DFT results

compound, system, functional, remark, result
3C-SiC (space group F-43m) with 1.56% of the C atoms replaced by Se (7.6×10²⁰ cm⁻³), "periodic array of neutral dopants, at the undoped r2SCAN lattice, no spin-orbit coupling", LAK on r2SCAN geometries, the same calculation in HSE06 missed its lab check, calculated energy gap change of the dopant-free host with an equal number of excess electrons in a homogeneous neutralizing background -0.051 eV; electron optical mass in the jellium-doped pure host at equal carrier density 0.377 mₑ; Drude plasma frequency of the pristine host with the same electron concentration and a uniform compensating background 2.35 eV
BAs (space group F-43m) doped with Te to 2.3×10²¹ cm⁻³ (6.25% substitution of As), "periodic array of neutral dopants, at the undoped r2SCAN lattice, no spin-orbit coupling", LAK on r2SCAN geometries, the same calculation in HSE06 missed its lab check, calculated energy gap change of the dopant-free host with an equal number of excess electrons in a homogeneous neutralizing background -0.019 eV; electron optical mass in the jellium-doped pure host at equal carrier density 0.419 mₑ; Drude plasma frequency of the pristine host with the same electron concentration and a uniform compensating background 2.74 eV
BAs (F-43m) with Si on 1.56% of the B sites (5.7×10²⁰ cm⁻³), "periodic array of neutral dopants, at the undoped r2SCAN lattice, no spin-orbit coupling", r2SCAN, the same calculation in HSE06 missed its lab check, calculated energy gap change of the dopant-free host with an equal number of excess electrons in a homogeneous neutralizing background -0.005 eV; electron optical mass in the jellium-doped pure host at equal carrier density 0.330 mₑ; Drude plasma frequency of the pristine host with the same electron concentration and a uniform compensating background 1.54 eV
"Cd-substituted AlSb (F-43m, 3.12% Cd occupancy on the Al site, 5.4×10²⁰ cm⁻³)", "periodic array of neutral dopants, at the undoped r2SCAN+rVV10 lattice, no spin-orbit coupling", r2SCAN, the same calculation in HSE06 missed its lab check, calculated band gap change of the undoped host at the same hole concentration in a jellium background 0.017 eV; Drude effective mass of the pure host with as many valence-band holes on a homogeneous negative background 0.419 mₑ; unscreened plasma energy of the undoped host at the same hole concentration with a jellium background 1.33 eV
InAs (space group F-43m) doped with Sn to 1.1×10²¹ cm⁻³ (6.25% substitution of As), "periodic array of neutral dopants, at the undoped r2SCAN+rVV10 lattice, no spin-orbit coupling", r2SCAN, the same calculation in HSE06 missed its lab check, "calculated band gap change of the undoped host at the same hole concentration in a jellium background 0.021 eV; increase in the optical gap ΔE_g,opt (undoped host, equal hole density in jellium) 0.573 eV; Drude effective mass of the pure host with as many valence-band holes on a homogeneous negative background 0.504 mₑ; unscreened plasma energy of the undoped host at the same hole concentration with a jellium background 1.74 eV"
BP (space group F-43m) doped with C to 2.7×10²¹ cm⁻³ (6.25% substitution of P), "periodic array of neutral dopants, at the undoped r2SCAN lattice, no spin-orbit coupling", r2SCAN, the same calculation in HSE06 missed its lab check, calculated band gap change of the undoped host at the same hole concentration in a jellium background 0.039 eV; Drude effective mass of the pure host with as many valence-band holes on a homogeneous negative background 0.448 mₑ; unscreened plasma energy of the undoped host at the same hole concentration with a jellium background 2.87 eV
"substitutionally Nb-doped MgZnO2 (Pmc21, 6.25% of Zn sites, 1.3×10²¹ cm⁻³)", "ordered alloy, periodic array of neutral dopants, at the undoped r2SCAN lattice, no spin-orbit coupling", HSE06 on r2SCAN geometries, this method missed its lab check, "calculated energy gap change of the dopant-free host with an equal number of excess electrons in a homogeneous neutralizing background -0.164 eV; upward shift of the absorption onset energy (pristine host, same electron density, uniform neutralising background) 0.994 eV; electron optical mass in the jellium-doped pure host at equal carrier density 0.473 mₑ; Drude plasma frequency of the pristine host with the same electron concentration and a uniform compensating background 1.96 eV"
"Hg-substituted GaAs (F-43m, 3.12% Hg occupancy on the Ga site, 6.9×10²⁰ cm⁻³)", "periodic array of neutral dopants, at the undoped r2SCAN lattice, no spin-orbit coupling", TASK on r2SCAN geometries, the same calculation in HSE06 missed its lab check, "calculated band gap change of the undoped host at the same hole concentration in a jellium background 0.009 eV; increase in the optical gap ΔE_g,opt (undoped host, equal hole density in jellium) 0.429 eV; Drude effective mass of the pure host with as many valence-band holes on a homogeneous negative background 0.402 mₑ; unscreened plasma energy of the undoped host at the same hole concentration with a jellium background 1.54 eV"
ZnTe (F-43m) with As on 3.12% of the Te sites (5.6×10²⁰ cm⁻³), "periodic array of neutral dopants, at the undoped r2SCAN+rVV10 lattice, no spin-orbit coupling", TASK on r2SCAN geometries, the same calculation in HSE06 missed its lab check, "calculated band gap change of the undoped host at the same hole concentration in a jellium background 0.012 eV; increase in the optical gap ΔE_g,opt (undoped host, equal hole density in jellium) 0.293 eV; Drude effective mass of the pure host with as many valence-band holes on a homogeneous negative background 0.520 mₑ; unscreened plasma energy of the undoped host at the same hole concentration with a jellium background 1.21 eV"
AlSb (F-43m) with Si on 3.12% of the Sb sites (5.4×10²⁰ cm⁻³), "periodic array of neutral dopants, at the undoped r2SCAN+rVV10 lattice, no spin-orbit coupling", TASK on r2SCAN geometries, the same calculation in HSE06 missed its lab check, calculated band gap change of the undoped host at the same hole concentration in a jellium background 0.019 eV; Drude effective mass of the pure host with as many valence-band holes on a homogeneous negative background 0.410 mₑ; unscreened plasma energy of the undoped host at the same hole concentration with a jellium background 1.34 eV
BAs (F-43m) with Zn on 3.12% of the B sites (1.1×10²¹ cm⁻³), "periodic array of neutral dopants, at the undoped r2SCAN lattice, no spin-orbit coupling", HSE06 on r2SCAN geometries, this method missed its lab check, calculated band gap change of the undoped host at the same hole concentration in a jellium background -0.014 eV; Drude effective mass of the pure host with as many valence-band holes on a homogeneous negative background 0.350 mₑ; unscreened plasma energy of the undoped host at the same hole concentration with a jellium background 2.12 eV
"V-doped ZnO (P63mc, 6.25% of Zn sites substituted, 2.6×10²¹ cm⁻³)", "periodic array of neutral dopants, at the undoped r2SCAN lattice, no spin-orbit coupling", HSE06 on r2SCAN geometries, this method missed its lab check, "calculated energy gap change of the dopant-free host with an equal number of excess electrons in a homogeneous neutralizing background -0.273 eV; upward shift of the absorption onset energy (pristine host, same electron density, uniform neutralising background) 1.819 eV; electron optical mass in the jellium-doped pure host at equal carrier density 0.531 mₑ; Drude plasma frequency of the pristine host with the same electron concentration and a uniform compensating background 2.62 eV"